Simulation summary

(001) tetragonal Pd4Ag5 surface (I4/mmm), t_film = 4.0 Å; SOGGA; workfunction 4.7 eV
hexagonal Zr6GaBi2 (P-62m), neutral Zr on the Bi site, 27-atom host supercell; HSE; density of states N(E) averaged over approximately EF ± 0.4 eV 0.495 states/eV per atom
(010) monoclinic Cd4ZnSeTe4 surface (Cm), t_film = 4.5 Å; MS0; calculated bandgap energy 2.2 eV
rhombohedral ZnSe (zinc monoselenide) (R3m), (11-20) slab, t_film = 6.0 Å; HSE; calculated minimum vertical band gap 3.163 eV [lab value: bulk ZnSe (cubic, F-43m): band gap = 2.67 eV (300 K)]
Sb6S4Te5 (C2/m); rVV10; average volume per atom 30 A^3/atom
B1 cadmium(II) sulfide, Sr dopant on a Cd site, substituted fraction x = 1/16; MACE-MPA-0 (machine-learned potential); substitution energy E_sub -3.1 eV
(11-20) trigonal Al2B2P3As surface (P3m1), t_film = 7.0 Å; HSE; ionization potential (IP) 5.8 eV
ZrNbSe4 (P2/m); rVV10; density of states N(E) averaged over approximately EF ± 0.2 eV 0.482 states/eV per atom; shear modulus (VRH average) 25.85 GPa; E_VRH 63.75 GPa; VRH Poisson's ratio 0.233
monoclinic CaTiF6 (calcium fluorotitanate) (C2/m), (100) slab, t_film = 12.3 Å; HSEsol; ionization potential (IP) 10.9 eV
SrCa3Zn8 (Cm), neutral N interstitial, 36-atom cell, from the pure elements; r²SCAN+SOC (remark: doubtful: it includes the strain energy of another functional's geometry); formation energy -0.3 eV
FeCoNi10 (C2/m); MACE-MPA-0 (machine-learned potential); transverse acoustic velocity vT in polycrystalline form 3.382 km/s; Debye temperature from elastic constants 505.1 K
tetragonal Mo2CoNi (I4/mmm), neutral interstitial B atom, relative to the pure elements, supercell of 32 atoms; GGA-PBEsol; formation energy 0.3 eV
rhombohedral La2SeF2Cl2 (R-3m); r²SCAN+D3(BJ); formation enthalpy -3.4 eV per atom
orthorhombic VMo2 (Cmcm), neutral Mo on the vanadium site, 36-atom simulation cell, Mo-rich chemical potentials; r²SCAN+SOC (remark: doubtful: it includes the strain energy of another functional's geometry); formation energy -0.1 eV
orthorhombic CrAs2 (chromium diarsenide) (Pnn2), neutral interstitial O atom, 36-atom host supercell; HSE; calculated HOMO-LUMO energy gap ΔEHL 0.000 eV
Ba4PI5 (C2/m); HSE; average volume per atom 49 A^3/atom